First-principles data

Task: estimate the HISS result for VSeBr in No. 11 (P = 4 GPa).
Answer: calculated band gap 1.15 eV

Q: What does DFT-PBEsol give for BaLa2Ru in No. 160?
A: The lattice constant a is 4.157 Å, the lattice constant c is 29.09 Å, the density is 5.905 g/cm³ and the mean distance to the nearest neighbour is 3.129 Å.

Task: estimate the PET-OMat-S (machine-learned potential) result for LaCN2I in No. 11.
Answer: volume 18.8 Å³/atom

Task: estimate the DFT (LDA) result for Co2AlSi3 in No. 224.
Answer: volume 12.8 Å³/atom